F5HfRb (No. 2) by PBE0 => static dielectric constant 9.3
O4SnW (No. 15) by HSE06 hybrid DFT => theoretical band gap 3.12 eV [lab value: O4SnW (β (cubic), P213): band gap 2.7 eV (direct, approximate)]